Calculations on the (11-20) surface of CaAuP [P63/mmc] (4.2 Å film) with r2SCAN yield an ionization energy of 4.1 eV.

With PBEsol, we obtain for the (100) surface of Cd2Hg3Te5 [Imm2] (4.6 Å film) an ionization energy of 5.1 eV.

Calculations on the monoclinic ordered Ga0.2Al0.8P0.2As0.8(010) surface [Cm] (6.0-Å-thick slab) with HISS yield an ionization energy of 6.0 eV.

With r2SCAN, we obtain for a two-dimensional (2D) nanosheet of ordered W0.25Mo0.75SeTe (remark: doubtful) an ionization energy of 5.7 eV.